Calculated properties

With r²SCAN+rVV10, we obtain for silicon monoselenide (SiSe) (R-3m, No. 166) a net magnetization of 0.00 μB per atom. Calculations on Co2IrSn (R-3m) with DFT-r2SCAN (remark: the magnetic order is undecided) yield a net magnetization of 0.96 μB per atom. Calculations on NiZrSe5 (P-1, No. 2) with r²SCAN+rVV10 yield a net magnetization of 0.00 μB per atom. With r²SCAN+rVV10, we obtain for ordered SnSe0.125S0.875 (R3, No. 146) a net magnetization of 0.00 μB per atom. With r²SCAN+U, we obtain for CoO (P42/mmc) a net magnetization of 0.00 μB per atom. Calculations on Sc3GaO6 (R-3) with r²SCAN+U yield a net magnetization of 0.00 μB per atom. Calculations on BiCuTiO4 (Cc, No. 9) with r²SCAN+rVV10 yield a net magnetization of 0.00 μB per atom. Calculations on Sr2MgAlN3 (P63mc, No. 186) with DFT-r2SCAN yield a net magnetization of 0.00 μB per atom. With r²SCAN+rVV10, we obtain for BaMgO2 (P3121) a net magnetization of 0.00 μB per atom. Calculations on Fr2ScInCl6 (Fm-3m, No. 225) with HSEsol yield a net magnetization of 0.00 μB per atom. Calculations on MgNiGe3As4 (P3m1, No. 156) with r²SCAN+rVV10 yield a net magnetization of 0.00 μB per atom. With DFT-HSE06, we obtain for lithium superoxide (LiO2) (Cccm, No. 66) a net magnetization of 0.00 μB per atom. With DFT-r2SCAN, we obtain for La5YGe4 (C2/m) (remark: the magnetic order is undecided) a net magnetization of 0.00 μB per atom. With DFT-r2SCAN, we obtain for Mg3InN3 (Pnma, No. 62) a net magnetization of 0.00 μB per atom. With r²SCAN+rVV10, we obtain for Fe3Pd2Sb10 (P21212, No. 18) a net magnetization of 0.00 μB per atom. Calculations on NiAl3O6 (R3, No. 146) with r²SCAN+U (remark: the magnetic order is undecided) yield a net magnetization of 0.00 μB per atom. Calculations on Al2GeS (I-42d, No. 122) with HSEsol yield a net magnetization of 0.00 μB per atom. With DFT-r2SCAN, we obtain for NiSi3 (Pm-3m, No. 221) a net magnetization of 0.00 μB per atom. Calculations on CaZrSi (P4/nmm, No. 129) with DFT-r2SCAN (remark: the magnetic order is undecided) yield a net magnetization of 0.08 μB per atom. With r²SCAN+rVV10, we obtain for CuAg2P (P63cm, No. 185) a net magnetization of 0.00 μB per atom. With DFT-r2SCAN, we obtain for NiPd2Cu2Au (P4/mmm) a net magnetization of 0.23 μB per atom. With r²SCAN+rVV10, we obtain for NiCoMnMo4B7N7SeS7Br3Cl3 (P-3, No. 147) a net magnetization of 0.00 μB per atom. With r²SCAN+U, we obtain for magnesite (magnesium carbonate) a net magnetization of 0.00 μB per atom. With r²SCAN+U, we obtain for Lu5Cu3O12 (Pc, No. 7) a net magnetization of 0.00 μB per atom. Calculations on Pb3S (P4/nmm, No. 129) with r²SCAN+rVV10 yield a net magnetization of 0.00 μB per atom. Calculations on AlTi4N3 MAX phase with DFT-r2SCAN yield a net magnetization of 0.00 μB per atom. Calculations on BaSe2S (P-421m, No. 113) with r²SCAN+rVV10 yield a net magnetization of 0.00 μB per atom. Calculations on lanthanum arsenide (LaAs) (Cmcm, No. 63) with DFT-r2SCAN yield a net magnetization of 0.00 μB per atom. With r²SCAN+rVV10, we obtain for Sn2Sb2Te5 (C2/m, No. 12) a net magnetization of 0.00 μB per atom. Calculations on Sr3Y2Si3 (P21/c, No. 14) with DFT-r2SCAN (remark: the magnetic order is undecided) yield a net magnetization of 0.01 μB per atom. Calculations on BaV2Sb2 (Pmm2, No. 25) with DFT-r2SCAN yield a net magnetization of 0.00 μB per atom. With r²SCAN+rVV10, we obtain for HfMoO5 (P4/nmm) a net magnetization of 0.00 μB per atom.